Calculated properties

bare tetragonal SrTiO3(001), TiO2-ended, ordered monolayer of the amine C12H27N (R-NH2 → RNH2*, R = dodecyl); rev-vdW-DF2 (remark: this kind of calculation missed its lab check); surface density that minimises the energy per molecule, of the two values 3.3 and 4.95 3.30 molecules/nm²
theta-TaN(0001) terminated by Ta, ordered monolayer of the thiol C8H18S (R-SH → RS* + ½ H2, R = octyl); BEEF-vdW on rev-vdW-DF2 geometries (remark: this kind of calculation missed its lab check); SAM packing density with the lowest energy per adsorbate (3.84 vs 4.48 vs 5.38) 3.84 molecules/nm²
bare NiAl(110), ordered monolayer of the alkyne C10H18 (R-C≡CH → RCC* + ½ H2, R = octyl); BEEF-vdW on rev-vdW-DF2 geometries (remark: this kind of calculation missed its lab check); surface density that minimises the energy per molecule, of the two values 3.46 and 4.33 4.33 molecules/nm²
(111) face of bare nickel, ordered monolayer of the alcohol C4H10O (R-OH → RO* + ½ H2, R = butyl); r2SCAN+rVV10 on rev-vdW-DF2 geometries (remark: this kind of calculation missed its lab check); SAM packing density with the lowest energy per adsorbate (3.85 vs 4.81 vs 5.5) 4.81 molecules/nm²
(111) face of bare palladium, ordered monolayer of the amine C18H39N (R-NH2 → RNH2*, R = octadecyl); rev-vdW-DF2 (remark: this kind of calculation missed its lab check; r2SCAN+rVV10's magnetism here may be an artefact); SAM packing density with the lowest energy per adsorbate (3.81 vs 4.36 vs 5.09) 3.81 molecules/nm²
pristine (-111) facet of monoclinic-phase ZrO2, ordered monolayer of the phosphonic acid C7H9O3P (R-PO(OH)2 → RPO3H* + H*, R = benzyl, H* on a surface anion); rev-vdW-DF2 (remark: this kind of calculation missed its lab check; at one density or more, a proton has passed between the heads, so the equation gives their average form; at one density or more, protons moved, so the layer isn't quite the equation's product); surface density that minimises the energy per molecule, of the two values 2.25 and 4.51 2.25 molecules/nm²